r²SCAN with HSE06 band edges predicts that an interstitial Au atom (Au_i) in alpha-Si3N4 (remark: a lower state may be missing) has a no-phonon line energy for hole trapping by the defect in charge state 0 of 3.56 eV, a Franck–Condon shift for hole capture at charge 0 of 0.82 eV, an average phonon energy for hole capture in charge state 0 of 72 meV, a Huang–Rhys factor S (lower bound, hole capture, q = 0) of 11.4, a classical NMP hole-capture barrier (initial charge state 0) of 2.26 eV and a PL band width W(300 K) for hole capture by the 0 state of 0.61 eV.
transition-state theory on optB88-vdW//r²SCAN+rVV10 gives (cyclopentadienyl)trimethoxohafnium adsorbed on clean Ru(0001) (1.01 nm² cell, gas at 10 Pa) (remark: not checked against measurements) a log10(equilibrium coverage) of the molecularly adsorbed species at 250 °C, as a fraction of sites and with reactions neglected of 0.0.
transition-state theory with Eckart tunneling on PBE0-D3(BJ)//ωB97X-D3(BJ) gives the gas-phase reaction CH3CH2SH + Si(OH)(OSiH3)3 → H2O + Si(OSiH3)3(SCH2CH3) (second reactant: a molecular model of a lone silanol; surface modeled: silica) (remark: not checked against measurements) a log10(k∞/cm³ molecule⁻¹ s⁻¹) at 100 °C of -34.8, a log10(k∞/cm³ molecule⁻¹ s⁻¹) at 200 °C of -31.1, a log10(k∞/cm³ molecule⁻¹ s⁻¹) at 300 °C of -28.6 and a log10(k∞/cm³ molecule⁻¹ s⁻¹) at 400 °C of -26.8.
r²SCAN+rVV10//rev-vdW-DF2 gives CHNH(a) → CH(a) + NH(a) on the rhodium (111) surface (remark: the same calculation in rev-vdW-DF2 missed its lab check; the slab's lower magnetic state isn't used) an Ea from the adsorbed reactant of 1.02 eV.
HSE06 on r²SCAN geometries predicts that an O atom (bonded to 1 Ga and 3 Zn at 1.92 to 2.05 Å) in amorphous GaZnO_x (Ga/Zn = 1/1) (defect-free, quenched sample 1) (remark: such values missed their lab check; a learned potential made the glass) has a NQCC C_Q for ¹⁷O of 1.98 MHz.
r2SCAN gives an interstitial Cl atom (Cl_i) in c-Si a nearest-neighbour Cl–Si distance, charge state +1 of 2.11 Å.
harmonic transition-state theory on r²SCAN+rVV10//rev-vdW-DF2 predicts that the reaction Ti(N(CH3)2)2(NH2)Cl* → Ti(N(CH3)2)2(NH)Cl* + H* on N/Ti-terminated TiN(100) (remark: the same calculation in rev-vdW-DF2 missed its lab check on barriers) has a log₁₀ of the forward rate constant kf (s⁻¹) at 200 °C of 1.7, a log₁₀ of the forward rate constant kf (s⁻¹) at 300 °C of 3.6, a log₁₀ of the forward rate constant kf (s⁻¹) at 400 °C of 5.0 and a log10 of the reverse reaction rate per site in s⁻¹ at unit coverages and 300 °C of 4.7.
r2SCAN predicts that Hf0.5Zr0.5O2:Cr (18.8 cat%) in the monoclinic P21/c phase with compensating V_O on 4.69% of sites (stress-free, one quasi-random Hf13Zr13Cr6O61 cell) (remark: not checked against measurements) has a smallest of the three pseudocubic lattice parameters of 5.114 Å, a pseudocubic lattice parameter bpc, with apc ≤ bpc ≤ cpc of 5.115 Å and a long-axis lattice parameter of the pseudocubic cell of 5.280 Å.